Calculated properties

GGA-PBEsol run on orthorhombic Cs2Cu2SnTe4 [No. 21] finished: R(589 nm) = 27.62 %, real refractive index (589 nm) = 3.008, 589 nm extinction coefficient = 0.748, real refractive index (193 nm) = 1.390, 193 nm extinction coefficient = 2.112
PBEsol+DMFT run on orthorhombic MnSn6 [No. 63], at 1 GPa finished: maximum long-time d-shell magnetic moment in the paramagnetic phase = 3.463 Bohr magnetons, largest instantaneous d-electron local moment = 3.624 Bohr magnetons
GGA-PBEsol run on tetragonal TaSbRh6 [No. 123], -2.4% uniaxial deformation along [110] finished: theoretical band gap = 0.00 eV
optB88-vdW run on monoclinic MgCd3Zn2O6 [No. 8] finished: hole effective mass (harmonic mean over directions) = 0.341 m_e
TM run on trigonal NiIr2Si2 [No. 164] finished: E_f = -0.60 eV atom⁻¹
PBEsol+DMFT run on rhombohedral Ni2CoTaO6 [No. 146] finished: maximum long-time d-shell magnetic moment in the paramagnetic phase = 3.786 Bohr magnetons, largest instantaneous d-electron local moment = 3.812 Bohr magnetons
TM run on La4PSbAs2 [Cmmm], -2.25% biaxial strain in the (001) plane, other dimensions held finished: theoretical band gap = 0.00 eV
r²SCAN run on LiZr4In [Cmmm] finished: theoretical band gap = 0.00 eV
HSE run on tetragonal Ba2Cu3Se2Te2 [No. 139], lattice fixed to that of Ba2Ag3Se2Te2 finished: mean density of states in a window of roughly ±0.2 eV centred on EF = 0.113 states/eV per atom
HSE run on Mg2Cu3Si-type Mn2Co3Ge, -1.5% (11-20) biaxial strain finished: volume per atom = 13.2 Å³/atom
MACE-MPA-0 (machine-learned potential) run on In2Ga3As5 [Imm2], +1% biaxial strain in the (001) plane finished: strain energy = 0.948 meV per atom, average of the two in-plane principal stresses (tension taken as positive) = 0.575 GPa
MS-B86bl run on tetragonal CsRbCu2F6 [No. 97] finished: volume per atom = 17.4 Å³/atom
r²SCAN run on Rh7Cd [Fm-3m] finished: bulk modulus B0 = 245 GPa
r²SCAN run on monoclinic Y2ScBiS6 [No. 12] (remark: doubtful: it includes the strain energy of another functional's geometry) finished: E_f = -1.83 eV atom⁻¹
r2SCAN+D3(BJ) run on monoclinic C4H12Br4CuN2 [No. 15], at 9 GPa finished: volume per atom = 9.2 Å³/atom
GGA-PBEsol run on BaNiPb2 [Cmcm] finished: mass density = 9.267 g/cc, average nearest-neighbor distance ⟨dNN⟩ = 2.840 Å, length of lattice vector a = 4.865 Å, b-axis lattice constant = 18.73 Å, c = 4.802 Å, first-shell ⟨d⟩ at the Pb site = 2.667 Å
r²SCAN run on cubic LuLi6Se8 [No. 225] finished: volume per atom = 29.5 Å³/atom
LDA run on Pt2Al3 [P-3m1], +2.4% uniaxial strain along [0001] finished: mean density of states in a window of roughly ±0.2 eV centred on EF = 0.167 states/eV per atom, strain energy = 7.003 meV per atom, uniaxial stress (+ tensile, − compressive) = 5.843 GPa
HSE run on infinite-layer LaNiO2, +2.4% strain along the [001] axis, no transverse cell relaxation finished: magnetic moment = 0.24 Bohr magnetons per atom
GGA-PBEsol run on EuPdGe3 [I4mm] finished: theoretical band gap = 0.00 eV
SCAN run on B2 PdCu [Pm-3m] (remark: doubtful: the average over energy may be far from the value at the Fermi level itself, and can even change the other way) finished: mean density of states in a window of roughly ±0.2 eV centred on EF = 0.930 states/eV per atom
G0W0+BSE run on trigonal Pb3ZnTaNbO9 [No. 156] finished: refractive index at 589 nm including excitonic effects = 2.578
r2SCAN+D3(BJ) run on orthorhombic TeO2Cl2 [No. 43] finished: theoretical band gap = 2.39 eV
r2SCAN+D3(BJ) run on monoclinic C2N4O4Te3 [No. 15], at 1.5 GPa finished: theoretical direct band gap = 0.626 eV
r²SCAN run on orthorhombic WMoIrCu [No. 25], +1% uniaxial deformation along [010] finished: mean density of states in a window of roughly ±0.2 eV centred on EF = 0.640 states/eV per atom, average Fermi velocity = 4.271 10⁵ m/s, strain energy = 1.903 meV per atom, uniaxial stress (+ tensile, − compressive) = 4.238 GPa
r²SCAN run on orthorhombic Ti2MoGe6 [No. 21], +1% (001) biaxial strain finished: longest Mo bond length in the first coordination shell = 2.865 Å, strain perpendicular to the (001) plane = -0.326 %
GGA-PBEsol run on BaMn3O4 [Cmmm] finished: mean density of states in a window of roughly ±0.2 eV centred on EF = 0.429 states/eV per atom, spin polarization near EF = -46.57 %, largest single-site spin moment (m_max) = 3.496 Bohr magnetons
HSE06+D3(BJ) run on orthorhombic C2N2S2Se [No. 62], at 1.5 GPa finished: theoretical band gap = 3.14 eV
GGA-PBEsol run on tetragonal Ge8S3Se4Te [No. 123] finished: E_f = -0.20 eV atom⁻¹
LDA run on trigonal RhTeBr [No. 156] finished: volume per atom = 23.4 Å³/atom
PET-OMat-S (machine-learned potential) run on tetragonal CaAu4Bi4 [No. 87] finished: lowest optical phonon frequency at Γ (imaginary shown as negative) = 27.03 cm^-1
GGA-PBEsol run on AsBi3Se2Te4 [Imm2], on the lattice of InBi3Se2Te4 finished: theoretical band gap = 0.00 eV